DFT results

Formula	System	Functional	Remark	Increase in resistance-area product over the clean boundary [fΩ m²]	AR [fΩ m²]	Mean electron reflectivity [%]	Area-normalised Landauer conductance, G/A [×10¹⁵ S/m²]
S substituting for Al at the Σ3 (112)[1-10] symmetric tilt grain boundary in CsCl-type NiAl	4.98 solute atoms/nm²	r²SCAN + Landauer transport	this method missed its lab check on pure metals' clean boundaries; the solute changed the boundary's structure; may not be converged	0.714	1.00	51.2	0.5101
(21-31) twin boundary in hcp ruthenium containing boron impurities	at interstitial sites, 3.21 atoms nm⁻² of solute	r²SCAN + Landauer transport	this method missed its lab check on pure metals' clean boundaries; may not be converged	-0.025	0.743	52.9	0.7129
Al substituting for Si at the (112)[1-10] symmetric tilt grain boundary in C11b MoSi2	2.44 solute atoms per nm²	r²SCAN + Landauer transport	this method missed its lab check on pure metals' clean boundaries; may not be converged; sensitive to the cell, as the crystal has few channels	12.7	27.5	78.1	0.02841
Ag at the Σ11 (113) symmetric tilt boundary about [1-10] in fcc Cu	substitutional (Cu replaced), solute loading 3.14 atoms per nm²	LAK + Landauer transport	the same calculation in r2SCAN missed its lab check on pure metals' clean boundaries; may not be converged	0.0133	0.0803	8.33	1.037
Sn at the Σ = 5 (310)[001] symmetric tilt grain boundary in bcc Mo	substitutional (Mo replaced), solute loading 3.19 atoms per nm²	r²SCAN + Landauer transport	this method missed its lab check on pure metals' clean boundaries; may not be converged	0.416	1.08	57.1	0.5266
O at the Σ5 (210)[001] symmetric tilt grain boundary in fcc Rh	interstitial, 6.19 solute atoms per nm²	LAK + Landauer transport	the same calculation in r2SCAN missed its lab check on pure metals' clean boundaries; may not be converged	0.22	0.522	55.4	1.061
interstitial B at the Σ11 (113)[1-10] symmetric tilt grain boundary in L12 Al3Sc	0.9 solute atoms/nm²	r²SCAN + Landauer transport	this method missed its lab check on pure metals' clean boundaries; may not be converged	-0.22	1.52	46.5	0.3064
interstitial H at the Σ5 (310)[001] symmetric tilt grain boundary in fluorite CoSi2	1.12 solute atoms/nm²	LAK + Landauer transport	the same calculation in r2SCAN missed its lab check on pure metals' clean boundaries; a lower structure may exist; may not be converged	0.17	2.64	67.5	0.2558
interstitial N at the (101) twin boundary of C54-TiSi2	2.49 nm⁻² solute, setting a < b < c	LAK + Landauer transport	the same calculation in r2SCAN missed its lab check on pure metals' clean boundaries; may not be converged	0.424	1.39	47.3	0.3409
S substituting for Ru at the Σ7 (321)[-111] symmetric tilt grain boundary in CsCl-type RuAl	1.0 solute atoms per nm²	LAK + Landauer transport	the same calculation in r2SCAN missed its lab check on pure metals' clean boundaries; may not be converged	0.090	1.26	63.3	0.5004
C at the Σ9 (221)[1-10] symmetric tilt grain boundary in fcc Ir	interstitial, 4.51 solute atoms per nm²	LAK + Landauer transport	the same calculation in r2SCAN missed its lab check on pure metals' clean boundaries; may not be converged	0.117	0.792	60.4	0.7624
F interstitial at the (011) twin boundary of MnP-type NiSi	1.51 solute atoms/nm²	PBEsol + Landauer transport	the same calculation in r2SCAN missed its lab check on pure metals' clean boundaries; may not be converged	0.44	2.22	55.9	0.2516
Ni at the grain boundary of a Σ7 (321)[-111] symmetric tilt bicrystal of bcc W	substitutional (W replaced), solute loading 2.66 atoms per nm²	r²SCAN + Landauer transport	this method missed its lab check on pure metals' clean boundaries; the solute changed the boundary's structure; may not be converged	0.24	1.41	54.0	0.3818